First-principles data

HSE06 predicts that the monoclinic Al2Cu2SeTe3(20-1) surface in C2 (top layer Te, then Al, from the bulk band edges) has an ionization potential of 5.44 eV.
r2SCAN gives the (001) surface of Cu2Al2SeS3 in C2 (ending in Cu over Se, from the bulk band edges) an ionization potential of 5.29 eV.